DFT results

- 2H-molybdenum(IV) sulfide in P63/mmc, No. 194, lithium at the molybdenum position, under the most favourable growth conditions for the dopant, Δμ_Li = -2.27 eV and Δμ_Mo = -2.97 eV relative to the elemental phases: r2SCAN+rVV10 with HSE06 band edges (remark: not checked against measurements) formation energy with Fermi level at valence band top (charge +1) 3.94 eV, formation energy with Fermi level at valence band top (charge 0) 3.87 eV, formation energy with Fermi level at valence band top (charge -1) 4.16 eV, formation energy with Fermi level in mid gap 3.42 eV
- h-boron nitride in P63/mmc, No. 194, iron at the boron position, under the most favourable growth conditions for the dopant, Δμ_Fe = 0 eV and Δμ_B = -1.77 eV relative to the elemental phases: r2SCAN+rVV10 with HSE06 band edges (remark: not converged with the cell's size; an unsure finite-size correction; not checked against measurements) formation energy with Fermi level at valence band top (charge +2) 2.82 eV